{"compound": "elementary step CH2COH* + * → CH2CO* + H* on Ir(111)", "method": "harmonic transition-state theory on rev-vdW-DF2", "remark": "this method missed its lab check on barriers", "log10 of the rate constant of the forward reaction in s⁻¹ at 200 °C": 8.3, "log10 of the rate constant of the forward reaction in s⁻¹ at 300 °C": 9.1, "log10 of the rate constant of the forward reaction in s⁻¹ at 400 °C": 9.7, "log10 of the reverse rate coefficient in s⁻¹ per surface site at 300 °C, for unit coverages of the reacting species": 7.8}
{"compound": "the reaction CH3C(CH2)O* + O* → CH3C(CH)O* + OH* on Ru(0001)", "method": "harmonic transition-state theory on rev-vdW-DF2", "remark": "this method missed its lab check on barriers", "lg(kf/s⁻¹) at 200 °C, site-normalised, unit coverages": 1.2, "lg(kf/s⁻¹) at 300 °C, site-normalised, unit coverages": 3.4, "lg(kf/s⁻¹) at 400 °C, site-normalised, unit coverages": 5.0, "log10 of the reverse rate coefficient in s⁻¹ per surface site at 300 °C, for unit coverages of the reacting species": 5.5}
{"compound": "Al(CH3)2Cl* → Al(CH3)Cl* + CH3* on Mo(321)", "method": "harmonic transition-state theory on RPBE//rev-vdW-DF2", "remark": "a lower path, on which other bonds change too, may exist; it probably has a faster way to split; further bonds break past the saddle", "log10 of the rate constant of the forward reaction in s⁻¹ at 200 °C": 9.3, "log10 of the rate constant of the forward reaction in s⁻¹ at 300 °C": 9.9, "log10 of the rate constant of the forward reaction in s⁻¹ at 400 °C": 10.3, "log10 of the reverse rate coefficient in s⁻¹ per surface site at 300 °C, for unit coverages of the reacting species": 3.2, "reactive sticking coefficient at 300 °C (log10)": 0.0}
{"compound": "the reaction cyclo[CCCHCHCHCH]* + O* → cyclo[CCCCHCHCH]* + OH* on Rh(211)", "method": "harmonic transition-state theory on optB88-vdW//rev-vdW-DF2", "remark": "the same calculation in rev-vdW-DF2 missed its lab check on barriers", "lg(kf/s⁻¹) at 200 °C, site-normalised, unit coverages": -1.9, "lg(kf/s⁻¹) at 300 °C, site-normalised, unit coverages": 0.8, "lg(kf/s⁻¹) at 400 °C, site-normalised, unit coverages": 2.7, "log10 of the reverse rate coefficient in s⁻¹ per surface site at 300 °C, for unit coverages of the reacting species": 1.0}
{"compound": "loss of one H atom from adsorbed Co(CH2CHCH2) to the Co/Si-terminated CoSi(100) surface, leaving Co(CH2CHCH)* and H*", "method": "harmonic transition-state theory on r2SCAN+rVV10//rev-vdW-DF2", "remark": "the same calculation in rev-vdW-DF2 missed its lab check on barriers; the energy of spin polarization is rev-vdW-DF2's; the slab's lower magnetic state isn't used", "log10 of the rate constant of the forward reaction in s⁻¹ at 200 °C": 6.0, "log10 of the rate constant of the forward reaction in s⁻¹ at 300 °C": 7.2, "log10 of the rate constant of the forward reaction in s⁻¹ at 400 °C": 8.0, "log10 of the reverse rate coefficient in s⁻¹ per surface site at 300 °C, for unit coverages of the reacting species": 11.4}
{"compound": "loss of one H atom from adsorbed CH3CCH to the Al/Ir-terminated IrAl(110) surface, leaving CH3CC* and H*", "method": "harmonic transition-state theory on rev-vdW-DF2", "remark": "this method missed its lab check on barriers", "log10 of the rate constant of the forward reaction in s⁻¹ at 200 °C": -0.5, "log10 of the rate constant of the forward reaction in s⁻¹ at 300 °C": 2.1, "log10 of the rate constant of the forward reaction in s⁻¹ at 400 °C": 4.0, "log10 of the reverse rate coefficient in s⁻¹ per surface site at 300 °C, for unit coverages of the reacting species": 4.7, "reactive sticking coefficient at 300 °C (log10)": 0.0}
{"compound": "the reaction CH3NC(CH3)NCH* → CH3NC(CH3)N* + CH* on Al-terminated RuAl(100)", "method": "harmonic transition-state theory on optB88-vdW//rev-vdW-DF2", "remark": "the same calculation in rev-vdW-DF2 missed its lab check on barriers", "log10 of the rate constant of the forward reaction in s⁻¹ at 200 °C": 3.8, "log10 of the rate constant of the forward reaction in s⁻¹ at 300 °C": 5.5, "log10 of the rate constant of the forward reaction in s⁻¹ at 400 °C": 6.7}
{"compound": "reaction Ta(N(CH3)2)4N* → Ta(N(CH3)2)3N* + N(CH3)2* on N-terminated ε-TaN(10-11)", "method": "harmonic transition-state theory on optB88-vdW//rev-vdW-DF2", "remark": "the same calculation in rev-vdW-DF2 missed its lab check on barriers; no saddle, as the path falls straight to the products", "log10 of the rate constant of the forward reaction in s⁻¹ at 200 °C": 13.0, "log10 of the rate constant of the forward reaction in s⁻¹ at 300 °C": 13.1, "log10 of the rate constant of the forward reaction in s⁻¹ at 400 °C": 13.1, "log10 of the reverse rate coefficient in s⁻¹ per surface site at 300 °C, for unit coverages of the reacting species": -6.0}
{"compound": "reaction AlH3(N(CH3)3)* → AlH2(N(CH3)3)* + H* on Al-terminated θ-CuAl2(001) precovered with 1.1 acac per nm²", "system": "1.83 nm² cell, acac: acetylacetonate", "method": "harmonic transition-state theory on rev-vdW-DF2", "remark": "this method missed its lab check on clean surfaces' barriers; may be too fast, as any rise to the separated fragments isn't counted", "log10 of the rate constant of the forward reaction in s⁻¹ at 200 °C": 7.9, "log10 of the rate constant of the forward reaction in s⁻¹ at 300 °C": 8.9, "log10 of the rate constant of the forward reaction in s⁻¹ at 400 °C": 9.6, "log10 of the probability of reaction per impinging gas molecule at 300 °C, provided the layer does not block it": 0.0}
{"compound": "H–N bond scission of NH* to H* + N* over the Si termination of Mo3Si(110)", "method": "harmonic transition-state theory on optB88-vdW//rev-vdW-DF2", "remark": "the same calculation in rev-vdW-DF2 missed its lab check on barriers", "log10 of the rate constant of the forward reaction in s⁻¹ at 200 °C": -0.8, "log10 of the rate constant of the forward reaction in s⁻¹ at 300 °C": 1.7, "log10 of the rate constant of the forward reaction in s⁻¹ at 400 °C": 3.4, "log10 of the reverse rate coefficient in s⁻¹ per surface site at 300 °C, for unit coverages of the reacting species": 7.7}